First-principles data

At the ωB97M-V/SMD//B3LYP-D4 level, the second intermediate in the aqueous cleavage of the Si-Si bond of SiH(OSiH3)2-SiH3 (a cluster model of silicon's native oxide) by NH2O⁻ (3 further explicit waters, etchant at 1 mol/L, associative path; at this point: with the bond broken and a new group on the center) shows an IAO charge on the central Si atom of 1.69 e and a net atomic charge of the leaving Si from IAO population analysis of -0.30 e. According to ωB97M-V/SMD//B3LYP-D4, the second intermediate in the aqueous cleavage of the Si-Si bond of SiF2-Si on an edge of a ten-atom cage cut from silicon and capped with H, as on a (100) face (a cluster model of silicon) by F⁻ with NH4⁺ (3 further explicit waters, etchant at 1 mol/L, its parts already together, associative path; at this point: with the bond broken and a new group on the center) has an IAO charge on the central Si atom of 1.68 e and a net atomic charge of the leaving Si from IAO population analysis of -0.43 e. According to ωB97M-V/SMD//B3LYP-D4, the third transition state in the aqueous cleavage of the Si-Si bond of Si(SiH3)3-SiH3 (a cluster model of silicon) by water (helped by H3PO4) (3 further explicit waters, etchant at 1 mol/L, associative path; at this point: 2 H transfers) has an IAO charge on the central Si atom of 0.48 e and a net atomic charge of the leaving Si from IAO population analysis of -0.08 e.